Simulation summary

A S substitutional on B in Mo3B2 [P4/mbm] (1 in 12) was studied in PBEsol, where its N(E) within ~0.4 eV of EF equals 0.558 states/eV per atom.
A neutral Se vacancy in CsHSe [P-1] (36-atom cell) was studied in HSE06, where its calculated largest gap near EF equals 3.455 eV and its calculated energy gap between occupied and unoccupied states equals 3.455 eV.